Simulation summary

3C-SiC in F-43m, Mg atom occupying a Si lattice site, 3C polytype, charge -1, spin 1/2, about C3v symmetry, nucleus: Si with 4 C at 1.82 to 1.90 Å, 3.78 Å from the atom with the most spin, mean of 6 alike / DD-PBE0 on HSE06 geometries (remark: the isotropic part lacks core polarization) / isotropic part of the ²⁹Si hyperfine tensor: 2.58 MHz / anisotropic HF interaction constant b for ²⁹Si (defined by A∥ = a + 2b): -0.20 MHz